First-principles data

- 4H-SiC/SiO2 heterostructure formed on the polar faces, C atom (bonded to 1 C at 1.30 Å and 2 Si at 1.83 Å; bonded to the added C; 6.1 Å into the 4H-SiC from the interface at the C face (000-1) of 4H-SiC) at interstitial C (charge +1; spin moment 1 μB; 5.3 Å into the 4H-SiC from the interface at the C face (000-1) of 4H-SiC) in a stack: PBEsol ΔSCF on HSE06 geometries (remark: atoms' shifts narrowly missed their lab check; one small model of the interface; includes a move of the unpaired electrons, which photoemission may not show) final-state relaxation contribution to the C 1s BE shift vs. the same atom with no defect -0.66 eV